1. aqueous oxidation of the Si-H bond of Si(SiH3)2F-H (a cluster model of silicon) by H2O2 with HF, microsolvated by 3 additional waters, 1 M etchant with its components preassociated, oxidation in a single step: ωB97M-V/SMD//B3LYP-D4 (remark: this method missed its lab check) electronic complexation energy (reactant complex minus separated reactants) -26.2 kJ mol⁻¹, electronic energy of the transition state relative to the separated reactants (Si-O forms, H-O forms, Si-H breaks, O-O breaks and 4 H transfers) 55.6 kJ/mol, ΔEel(separated reactants → product complex) -472.0 kJ mol⁻¹
2. Sn on In's site with added H near the interface of amorphous HfO2 on amorphous In2O3, 0.3 Å into the amorphous In2O3 from interface 1: HISS (remark: one site in one model; one charge is only metastable; the glass itself may hold the carrier; its depth differs with its charge; the same calculation in HSE06 missed its lab check) Et − Ev (+2/0), a-In2O3 3.65 eV
3. F⁻-mediated splitting of Si(GeH3)3-GeH3 (SiGe model cluster) at its Si–Ge bond under aqueous conditions, extra explicit waters: 3, etchant: 1 M, mechanism: associative: PBE0-D3(BJ)/SMD//B3LYP-D4 (remark: this method missed its lab check; ωB97M-V's barriers for Ge and SiGe are far above those from measured etch rates) activation free energy at 25 °C (largest rise from the reactants or any earlier minimum) 119.5 kJ mol⁻¹, log10 k (Eyring, per bond, k in s⁻¹, 25 °C, 1 M etchant) -8.1
4. the reaction MoOCl4(g) + 5 SiH4(g) → MoSi2(s) + 2 SiCl2(g) + SiO(g) + 10 H2(g): CCSD(T) with measured sublimation enthalpies and rev-vdW-DF2's formation energy of the solid ΔH(298 K) of reaction -1.69 eV
5. hydrogen-passivated silicon (001) surface with 2×1 periodicity, reaction AsH3(g) + H* → AsH2* + H2(g) (exchange with a surface group; the two bonds swap partners) at a surface Ge atom next to Si, 2.36 nm² slab cell: ωB97M-V//r2SCAN+rVV10 with a CCSD(T) cluster correction (remark: not checked against measurements) adsorption energy prior to reaction, negative for binding -0.24 eV, reaction energy ΔE, separated reactants → separated products -0.49 eV, reaction energy ΔE, separated reactants → adsorbed products (before desorption) -0.53 eV, desorption energy of the gaseous product 0.04 eV
6. Fe + Ru system (two neutral atoms in free space), lowest state identified, negative values mean the ruthenium end is negative: scalar-relativistic r2SCAN dipole moment function μ(R) at R = 0.25 Å -0.73 D, dipole moment function μ(R) at R = 0.3 Å -0.52 D, dipole moment function μ(R) at R = 0.35 Å -0.62 D, dipole moment function μ(R) at R = 0.4 Å 0.87 D, dipole moment function μ(R) at R = 0.45 Å 1.16 D, dipole moment function μ(R) at R = 0.5 Å 1.36 D
7. amorphous Al2O3 surface with OH at an areal density of 7.2 nm⁻², surface Al atom (bonded to 5 O, and to O of the adsorbate; 2.0 Å below the adsorbate-free surface's top heavy atom) beside intact adsorbed BuOH, adsorbed at a surface density of 0.90 × 10¹⁴ per cm²: r2SCAN ΔSCF on r2SCAN+rVV10 geometries (remark: one small patch, and a learned potential made the glass; the surface is metastable, as it has a lower form) Al 2p3/2 BE shift from the substrate signal 0.77 eV, initial-state contribution to the Al 2p3/2 core-level shift relative to the substrate peak 0.63 eV, final-state (screening) contribution to the Al 2p3/2 binding energy shift from the substrate line 0.14 eV
8. H at the Σ7 (21-30) symmetric tilt boundary about [0001] in hcp Ru, at interstitial sites, 1.64 atoms nm⁻² of solute: r2SCAN + Landauer transport (remark: this method missed its lab check on pure metals' clean boundaries) RA_doped − RA_clean -0.002 fΩ m², ASR (area-specific resistance) 0.575 fΩ m², mean electron reflectance 45.7 %, area-normalized Landauer conductance 0.7958 ×10¹⁵ S/m²
9. amorphous In-Ga-Zn oxide (In:Ga:Zn = 2:2:1), O atom (bonded to 2 In and 1 Ga; 3.91 Å from the defect) at interstitial H (charge -1; as a hydroxyl; nearest metals In at 2.6 Å, In at 2.6 Å, In at 2.7 Å, Ga at 2.8 Å and In at 2.8 Å): r²SCAN (remark: such values missed their lab check; a learned potential made the glass; it may ionize in a larger cell; metals trap two of the electrons, and in HSE06 such forms are almost never as stable as charge +1) nuclear quadrupole coupling constant C_Q of ¹⁷O 2.82 MHz, η (EFG) 0.36
10. gallium zinc oxide (amorphous, 1 Ga per 5 Zn), O vacancy (charge +1; the missing O was bonded to 4 Zn; nearest metals Zn at 1.8 Å, Zn at 2.0 Å, Zn at 2.2 Å, Zn at 2.7 Å and Zn at 3.6 Å): LAK on r2SCAN geometries (remark: not checked against measurements; a learned potential made the glass; this form is never the stable one in HSE06) second-moment width √M2 of the full In, Ga and H ESR hyperfine envelope 0.4 mT, rms width of the whole ESR spectrum from In, Ga and H hyperfine coupling with the dominant nucleus omitted 0.2 mT, spin delocalization (participation ratio, fraction of the ~150-atom cell) 0.079
11. H2 on the fully Si–H terminated Si(111) surface, adsorbed as the whole molecule, 0.87 per square nanometre: r2SCAN+rVV10 (remark: not checked against measurements) Ead (negative values indicate attraction to the surface) -0.02 eV
12. monoclinic hafnia (P21/c, #14), silicon-oxygen pair (Si_Hf–O_i), charge -1, spin 1/2, about C1 symmetry, nucleus: O with 3 Hf at 2.00 to 2.14 Å and 1 O at 2.26 Å, 3.64 Å from the atom with the most spin: HSE (remark: this charge is never the stable one) a_iso(¹⁷O) -5.84 MHz, ¹⁷O axial hyperfine parameter b with A∥ = a + 2b -5.48 MHz, ¹⁷O quadrupole coupling constant 2.76 MHz, quadrupole asymmetry parameter 0.28, local spin population from Voronoi analysis 0.028 electrons, l = 0 projected spin population in the atom's PAW sphere 0.001 electrons
13. MgO (Fm-3m), Rh on Mg's site: DD-RSH-CAM (remark: the carriers may be the host's own; a charge may not be stable) highest stable defect charge state 3 e
14. H-elimination step cyclo[C(CH2CH3)CH2CH2CH2CH]* → cyclo[C(CH2CH3)CH2CH2CHCH]* + H* on a NiAl(110) slab with Al/Ni termination: harmonic transition-state theory on rev-vdW-DF2 (remark: this method missed its lab check on barriers) log10 of the forward rate coefficient in s⁻¹ at 200 °C 2.3, log10 of the forward rate coefficient in s⁻¹ at 300 °C 4.2, log10 of the forward rate coefficient in s⁻¹ at 400 °C 5.5, lg(k_rev/s⁻¹) at 300 °C, site-normalised, unit coverages 8.2, reactive sticking coefficient at 300 °C (log10) -6.8
15. substitutional F at the O site in a-InGaZnO with In:Ga:Zn = 3:1:1, O site, pre-defect bonds 1.91/1.94 Å to Zn and 2.10 Å to In, EF = EC, vs. ½F2 and ½O2: HSE06 (relaxed in HSE06) (remark: a learned potential made the glass; not checked against measurements; one site in one model; may include the glass's own relaxation) E_form, charge state +1 -1.30 eV
16. the reaction CH3NCH* → CH3NC* + H* on Al/Rh-terminated RhAl(110): RPBE//rev-vdW-DF2 (remark: not checked against measurements) reaction energy E_rxn, non-interacting separate adsorbates -0.34 eV